Computed values

HSE predicts that MgInAsTe (R3m) has a theoretical min. direct gap of 0.89 eV and a theoretical band gap in the presence of spin-orbit coupling of 0.76 eV. HSE gives ordered KIn0.5Ga0.5Te2 (I-42m) a theoretical min. direct gap of 1.80 eV and a theoretical band gap in the presence of spin-orbit coupling of 1.37 eV. HSE predicts that the sodium scandium rhodium iodide NaSc6RhI12 (R-3) has a theoretical min. direct gap of 0.78 eV. HSE06+D3 predicts that the indium telluride In2Te5 (Cc) has a theoretical min. direct gap of 1.55 eV, a theoretical band gap in the presence of spin-orbit coupling of 1.29 eV, a mass per unit volume of 6.30 g/cm³ and an E_hull (compound itself excluded from the hull) of 0 meV/atom. HSE gives Li5V4O12F (P21/c) a theoretical min. direct gap of 4.07 eV. HSE gives Ge2NbOF7 (Pc) a theoretical min. direct gap of 4.65 eV and a theoretical band gap in the presence of spin-orbit coupling of 4.60 eV. HSE predicts that Si7C7H (P-3m1) has a theoretical min. direct gap of 4.47 eV. HSE gives ordered W0.5Mo0.5O3 (P1) a theoretical min. direct gap of 3.12 eV. HSE06+D3 gives GeAs2Se4 (R-3m) a theoretical min. direct gap of 0.71 eV, a theoretical band gap in the presence of spin-orbit coupling of 0.65 eV, a mass per unit volume of 5.93 g/cm³ and an E_hull (compound itself excluded from the hull) of 56 meV/atom. HSE predicts that TcO3F (P21/c) has a theoretical min. direct gap of 3.98 eV. HSE gives InBrCl2 (Cccm) a theoretical min. direct gap of 4.18 eV and a theoretical band gap in the presence of spin-orbit coupling of 4.13 eV. HSE gives Rb2CdSnTe4 (I-42m) a theoretical min. direct gap of 1.83 eV and a theoretical band gap in the presence of spin-orbit coupling of 1.27 eV. HSE gives SrLaMgFeO6 (R3) a theoretical min. direct gap of 2.37 eV. HSE predicts that Ac6Si2O3N6 (P-1) has a theoretical min. direct gap of 1.23 eV and a theoretical band gap in the presence of spin-orbit coupling of 1.12 eV. r²SCAN predicts that K2Zn(SO4)2·6H2O (P21/c) has a theoretical min. direct gap of 5.66 eV. HSE predicts that In2SeS2 (R3m) has a theoretical min. direct gap of 1.28 eV and a theoretical band gap in the presence of spin-orbit coupling of 1.12 eV.